DFT results

LaLuSe3 (space group Pnma); HSE06 hybrid DFT; calculated smallest direct gap 2.892 eV
ZrPd2O6 (space group P-31m), +1% uniaxial strain along [1-100], other dimensions held; ωB97X; calculated smallest direct gap 7.708 eV
tetragonal SiS2 (space group I-42d), +0.8% biaxial strain in the (001) plane; evGW0@r2SCAN; calculated smallest direct gap 4.974 eV
NaInGeF6 (space group P312), on the lattice of NaInSnF6; mTASK; calculated smallest direct gap 6.562 eV
CsRbK2Br4 (space group P2/m), on the lattice of CsRbK2Cl4; TPSS; calculated smallest direct gap 5.089 eV
double perovskite LiBa2ReO6 (space group Fm-3m); r2SCAN meta-GGA; calculated smallest direct gap 2.202 eV
Pb4SeS2Te (space group Pmmm, #47); HSE06 hybrid DFT; calculated smallest direct gap 0.553 eV
Al5PAs4 (space group I-4m2); r2SCAN meta-GGA; calculated smallest direct gap 1.930 eV
ordered Cd0.75Zn0.25Te (space group Amm2, #38), uniaxial strain ε = +1.5% along [100]; HSE06 hybrid DFT; calculated smallest direct gap 1.534 eV; energy relative to the unstrained cell 1.042 meV/atom; uniaxial stress, positive in tension 0.659 GPa
Sb6S3Se2Te4 (space group Cm, #8); HISS+SOC; calculated smallest direct gap 0.403 eV
KBrCl2 (space group R-3m, #166), [1-100]–[0001] shear strain: +4.5%; DFT-LDA; calculated smallest direct gap 2.389 eV
Sr3STe2 (space group P-3m1); ωB97X; calculated smallest direct gap 7.705 eV
ordered SnS1.5Se0.5 (space group P-1, #2), ε_biax = +0.8% in the (100) plane; r2SCAN+D3(BJ)-ATM; calculated smallest direct gap 1.214 eV
MgHg3Se2Te2 (space group P3m1, #156), 8 GPa; HSE06 hybrid DFT; calculated smallest direct gap 0.264 eV
PbSiP2 (space group I-42d, #122); LAK; calculated smallest direct gap 0.767 eV
Ba3SrHf4O12 (space group Amm2), +2.4% biaxial strain in the (001) plane; HSE06 hybrid DFT; calculated smallest direct gap 5.079 eV